Calculated properties

When the Ga_Al–La_Al complex in α-aluminum oxide (R-3c) (defect charge of -2) is calculated with DFT-r2SCAN (remark: such values missed their lab check), the initial-state O 1s core-level shift ΔE_B with respect to the perfect crystal for the atom at 3.0 Å from the defect centre is -1.68 eV, the initial-state O 1s core-level shift ΔE_B with respect to the perfect crystal for the atom at 3.1 Å from the defect centre is -1.27 eV, the initial-state O 1s core-level shift ΔE_B with respect to the perfect crystal for the atom at 3.3 Å from the defect centre is -0.38 eV, the initial-state O 1s core-level binding-energy shift relative to the perfect crystal (single atom 3.5 Å from the defect center, lower value of the 2 inequivalent sites at that distance) is -1.50 eV, the initial-state O 1s core-level binding energy shift relative to the pristine crystal for an atom 3.5 Å from the defect center (higher value of 2 inequivalent site types at that distance) is -0.99 eV and the initial-state O 1s core-level shift ΔE_B with respect to the perfect crystal for the atom at 3.7 Å from the defect centre is -1.13 eV.

We ran rev-vdW-DF2 on the splitting of an adsorbed N2 molecule into 2 N adatoms on Pt(111) (remark: not checked against measurements) and found that its reaction energy with each species adsorbed separately is 0.62 eV.

We ran r2SCAN + one-dimensional multiphonon theory with HSE06 coupling on the Al_Ge defect in α-quartz germania (spin magnetic moments of 2 and 1 μB in charge states +1 and 0, respectively, metastable in charge state 0) (remark: one charge would lose its carrier to a band; from an extrapolated curve; such values missed their lab check badly, and real capture can be far faster) and found that its direct multiphonon hole capture cross-section at 300 K, charge state 0 is 1.2e-17 cm².

When Mn substituting for Cu at the coincidence interface of Al-terminated θ-CuAl2(001) with Ti(0001) (solute on the most open Cu site, 1.08 nm² per solute atom, 3:15 surface-cell match, 15° rotation, Ti strain 0.1% and -3.6%) is calculated with DFT-r2SCAN (remark: not checked against measurements; an idealized interface, with no sites tried inside the Ti; the partner has distorted; the host has moments that may be an artifact; the interface was relaxed in a higher electronic state), the solute segregation energy, referenced to a substitutional site in bulk CuAl2 (negative values favour segregation) is -0.30 eV.

We ran BEEF-vdW on rescaled rev-vdW-DF2 geometries on Ag_Ni in NiAl(100) (Al-terminated, site depth 1.4 Å) (remark: the same calculation in rev-vdW-DF2 missed its lab check on pure metals; the clean slab may be magnetic; metastable, as a structure with a displaced host atom lies lower) and found that its E_f(Ag_Ni) vs. solid Ag and FM bulk Ni is 1.69 eV.

We ran r2SCAN+rVV10 on a shorted FeCAP made of (001)-oriented Pca21 HfO2 and W(110) electrodes (8 cation planes thick, bcc W strained to fit the film, abrupt single-domain model, polarization counted from cubic fluorite, with 1/2 H added for each outermost cation at its top interface, polarized toward the top interface) (remark: not checked against measurements) and found that its polarization along the film normal for the mid-film structure at zero electric field, with respect to cubic fluorite is 57.2 μC/cm², its electric displacement field (D) at the film midplane is 58.0 μC/cm², its out-of-plane strain at the film center relative to bulk with the same in-plane lattice parameters is -0.2 % and its average out-of-plane polar cation–anion displacement in the bulk is 0.29 angstrom.

When Zn migration by the interstitial mechanism in NiSi2 (Fm-3m) is calculated with PBEsol on r2SCAN geometries (remark: not checked against measurements), the migration barrier in all three dimensions is 1.08 eV and the transition-state solution energy of Zn, highest saddle, vs. elemental bulk Zn is 4.42 eV.

When an In atom (bonded to 6 O and 1 H; to 6 O without the defect; 2.26 Å from the defect) at interstitial H (charge -1; as H on metal; nearest metals Ga at 1.6 Å, In at 2.3 Å, Zn at 2.7 Å, In at 2.8 Å and In at 3.3 Å) in a-InGaZnO (In:Ga:Zn = 3:2:1) is calculated with HSE06 on r2SCAN geometries (remark: such values missed their lab check, which had only other elements; a learned potential made the glass; usually not the lowest form at this charge), the ¹¹⁵In nuclear quadrupole coupling constant (C_Q) is -207 MHz.

When the Tc_Si defect in beta-silicon nitride (P63/m) (charge +1, spin 1, about Cs symmetry, nucleus: N with 2 Si at 1.73 to 1.75 Å and 1 Tc at 1.88 Å, 1.88 Å from the atom with the most spin, mean of 2 alike) is calculated with r2SCAN on HSE06 geometries, the ¹⁴N nuclear quadrupole coupling constant is -1.74 MHz and the net spin within the atom's Voronoi cell is 0.142 electrons.

When the Mg_Si–Li_i complex in alpha-quartz silicon dioxide (P3221) (charge 0, spin 1/2, about C1 symmetry, nucleus: O with 1 Si at 1.67 Å and 1 Mg at 1.99 Å, with the most spin) is calculated with DFT-HSE06, the isotropic ¹⁷O HFCC is -43.3 MHz, the anisotropic part b of the ¹⁷O hyperfine interaction (A∥ = a_iso + 2b) is -132 MHz, the ¹⁷O C_Q is -15.1 MHz, the asymmetry of the EFG tensor is 0.44, the net spin within the atom's Voronoi cell is 0.884 electrons and the s contribution to the site's PAW-sphere spin magnetisation is 0.012 electrons.

We ran r2SCAN+rVV10 on layered hexagonal AlN alloyed with Be and Zr (8.33% and 8.33% of the cation sublattice, respectively), flat layers imposed (fully relaxed, single Al40Be4Zr4N48 SQS) and found that its average volume per cation is 20.03 Å³ and its c/a ratio is 1.286.

We ran HSE06 (partly with r2SCAN force constants) + T-matrix and Boltzmann transport on the Ga_Be defect in wurtzite beryllia (BTE-RTA, T = 300 K, q = -1, n_def = 1e20 cm⁻³, carrier-phonon scattering not included) (remark: the same calculation in r2SCAN missed its lab check on dopants that give free carriers; the defect's scattering is probably a little low) and found that its frequency at which the cumulative κ_L reaches 50% of its total is 9.9 THz and its phonon mean free path ℓ at which the normalised accumulated κ is 50% is 27 nm.